r²SCAN gives WHgRa2O6 (Fm-3m) a m_e* of 0.36 mₑ.